Simulation summary

r²SCAN+rVV10 predicts that Al3La4O10 (space group I4/mmm, no. 139) has a G of 115 GPa and an E of 290 GPa.
r²SCAN gives InSb2Te4 (space group R-3m) a net spin moment of 0.00 μ_B/atom.
r²SCAN predicts that the InSc2O(131) surface (space group Cmcm, no. 63) has a specific surface energy of 1.17 J/m^2.
r²SCAN+DMFT at 600 K with no U on the anions, paramagnetic, at long wavelengths predicts that Ni2MgO3 (space group Immm, no. 71) has a n(ω→0) from DMFT of 1.88.
r²SCAN gives Ca2Rh3Ge (space group R-3m) a ρ_calc of 7.27 g/cm3, an E_hull (compound itself excluded from the hull) of -32 meV/atom, a crystal binding energy relative to isolated atoms of 4.74 eV/atom and a density of states at the Fermi level of 0.48 per eV per atom.
r²SCAN predicts that Ag2HgSnTeS3 (space group P1) has a G of 13 GPa and an E of 36 GPa.
r²SCAN gives Ni7Zn2Ga3 (space group Fmmm) a net spin moment of 0.00 μ_B/atom.
r²SCAN predicts that ordered MgGe0.5Si0.5N2 (space group Pmn2_1, no. 31) has a maximum directional lattice thermal conductivity at room temperature from the Boltzmann transport equation with r2SCAN of 74.91 W m-1 K-1.
r²SCAN predicts that GaZn2CuTe4 (space group I-42m, no. 121) has an enthalpy of formation of -0.45 eV/atom.
r²SCAN gives the (110) surface of Ni3Si (space group Pm-3n) (no spin) a specific surface energy of 1.65 J/m^2.
r²SCAN gives AlTb3 (space group Pm-3m, no. 221) a V/N of 26.9 Å³/atom.
r²SCAN predicts that the Sc2YS4(023) surface (space group Cmcm, no. 63) has a specific surface energy of 0.73 J/m^2.